## bare 2×2-reconstructed Si(111) containing adatoms and rest atoms, following fluorine adsorption to 10.4 × 10¹⁴ cm⁻², lateral cell area of 1.53 nm²
r2SCAN+rVV10 results
remark: a rebuilt layer, which a real surface needn't reach; from a provisional projection
initial mean ICOHP of intact Si–Si backbonds, surface Si later bonded to 1 added F: -5.13 eV
final-state average ICOHP of the unbroken back bonds to Si of surface Si atoms having 1 added F neighbours: -5.69 eV